Computed values

Calculations on SiO$_2$ zeolite of ITW topology containing 0 CF$_2$ bridges with PBE-D3 yield a K (uniform strain) of 14.9 GPa, a low-frequency dielectric constant of 3.41 and a −ΔE$_{ads}$(H$_2$O) of 35.1 kJ/mol.